Computed values

Formula	Symmetry	System	Functional	Remark	Result
amorphous Al₂O₃ with 7.2 OH/nm²	-	reaction O-[C3H7Cl2Si]* + MoCl5 → O-MoCl4* + [C3H7Cl2Si]Cl at a full inhibitor layer of trichloro(propyl)silane (bound by Si(nPr)Cl3 + H* → SiC3H7Cl2* + HCl; 2.7 per nm²), less one molecule per cell,, cell footprint 1.11 nm², gas pressure set to 10 Pa	transition-state theory on rev-vdW-DF2//r²SCAN+rVV10	not checked against measurements; an unconfirmed saddle; one patch of a glass that a learned potential made; the slab has a lower form; with estimated vibrations	log10(k/s⁻¹) from the adsorbed state at 400 °C 1.4
β-Si₃N₄	-	Siᵢ defect, Cs-symmetric defect, net charge -2	HSE06 at r²SCAN's lattice	-	length of the shortest Si–N bond at the defect center 2.207 Å
normal As–As bond in the vicinity of the In₀.₅Ga₀.₅As(001)/Al₂O₃ interface (In₀.₅Ga₀.₅As with As termination)	-	1.2 Å into the In0.5Ga0.5As from interface 2, the lower As-terminated (001) face of In0.5Ga0.5As against Al2O3, total charge +1, reaction: among the atoms of As-H-As, a step that breaks As-As and As-H and forms As-As and O-H	DFT-r2SCAN	one path at one site in one model; a more direct path may be much lower; more than one step, with one saddle converged; only H's modes are counted; not checked against measurements	zero-point energy correction to the forward activation energy, with hydrogen -0.077 eV; change in forward barrier height due to zero-point energy, deuterated -0.054 eV; zero-point shift of the backward barrier, protium -0.183 eV; ΔE_ZPE,rev (D) -0.130 eV; zero-point energy contribution to ΔE of reaction, with hydrogen 0.106 eV; ΔE_ZPE (reaction, D) 0.075 eV
TiN	Fm3̄m	Si_Ti defect	DFT-r2SCAN	-	q_Bader(Si) 3.06 e; local magnetic moment on Si 0.0 μ_B; defect relaxation volume -2.8 Å3; d_min(Si-N) 1.95 Å
TiF + H⁺ + 2e⁻ channel in the electron ionization of gas-phase TiHF	-	-	CCSD(T)//ωB97X-D3(BJ)	not checked against measurements	thermochemical onset at 0 K 16.49 eV
isolated neutral Be–Cs atom pair	-	lowest-energy electronic solution found, vs. two non-interacting atoms	scalar-relativistic LDA	not checked against measurements	interaction energy at a separation of 0.4 Å 900.2 eV; interaction energy at a separation of 0.45 Å 674.5 eV; interaction energy at a separation of 0.5 Å 513.8 eV; interaction energy at a separation of 0.6 Å 306.1 eV; interaction energy at a separation of 0.7 Å 190.1 eV; interaction energy at a separation of 0.8 Å 124.3 eV
isolated neutral Mg–Ar atom pair	-	lowest-energy electronic solution found, vs. two non-interacting atoms	scalar-relativistic LDA	not checked against measurements	interaction energy at a separation of 0.9 Å 92.44 eV; interaction energy at a separation of 1 Å 65.96 eV; interaction energy at a separation of 1.1 Å 46.84 eV; interaction energy at a separation of 1.2 Å 32.60 eV; interaction energy at a separation of 1.3 Å 22.34 eV; interaction energy at a separation of 1.4 Å 15.21 eV
zinc-blende Al₀.₇₅Sc₀.₂₅N co-doped with 2.08% Mg on the cation sublattice and 2.08% O on the anion sublattice	-	relaxed lattice parameters and positions (zero stress), one Al₃₅Sc₁₂MgN₄₇O SQS, no configurational averaging	DFT (LDA)	not checked against measurements	ΔE relative to wurtzite 99.2 meV per formula unit